Task: estimate the HSE06 result for Ga4NP2As [P3m1] (remark: doubtful: it includes the strain energy of another functional's geometry).
Answer: formation energy per atom -0.3 eV atom⁻¹

Q: What does GAM give for ordered In0.6Al0.2Ga0.2P0.2As0.8 [C2] (remark: doubtful: it includes the strain energy of another functional's geometry)?
A: The formation energy per atom is -0.1 eV atom⁻¹.

Q: What does LDA give for sodium tetrathioarsenate [Pmn21] (remark: doubtful: it includes the strain energy of another functional's geometry)?
A: The formation energy per atom is -0.8 eV atom⁻¹.

Q: What does HSE06 give for Y2Rh2Zn [C2/c] (remark: doubtful: it includes the strain energy of another functional's geometry)?
A: The formation energy per atom is -0.9 eV atom⁻¹.

Q: What does SG4 give for Ag2CdSnS3Se [Cm]?
A: The formation energy per atom is -0.3 eV atom⁻¹.

Q: What does PBEsol give for Np4AsP3 [Im-3m]?
A: The formation energy per atom is -0.5 eV atom⁻¹.

Q: What does r2SCAN give for Nb3Zr3GeSi2 [P-62m]?
A: The formation energy per atom is -0.5 eV atom⁻¹.

Task: estimate the PBEsol result for Ni7Cu3 [C2/m].
Answer: formation energy per atom 0.0 eV atom⁻¹

Q: What does HSE06 give for Cs2MgSi [Cmcm]?
A: The formation energy per atom is 0.1 eV atom⁻¹.

Q: What does HSE06 give for Co2Ni3Al5 [C2/m]?
A: The formation energy per atom is -0.6 eV atom⁻¹.

Task: estimate the MACE-MPA-0 (machine-learned potential) result for In3Bi3Te5Se [Cm].
Answer: formation energy per atom -0.3 eV atom⁻¹

Task: estimate the LDA result for ZnCdSiF8 [Cm] (remark: doubtful: it includes the strain energy of another functional's geometry).
Answer: formation energy per atom -2.8 eV atom⁻¹

Q: What does LDA give for MgZnSSe [Pm]?
A: The formation energy per atom is -1.1 eV atom⁻¹.

Task: estimate the LDA result for CaRuO3 [P6322].
Answer: formation energy per atom -2.2 eV atom⁻¹

Q: What does PBEsol give for AuAg8 [I4/mmm]?
A: The formation energy per atom is 0.0 eV atom⁻¹.

Task: estimate the HSE06 result for NiAu2Zn [P4mm] (remark: doubtful: it includes the strain energy of another functional's geometry).
Answer: formation energy per atom -0.1 eV atom⁻¹